{"formula": "BeHfO3", "sg": "R-3c", "xc": "PBE", "formation energy [eV/atom]": -3.06}
{"formula": "Cs4Pb9", "sg": "I4mm", "xc": "PBE", "mean atomic volume [Å3/atom]": 49.7}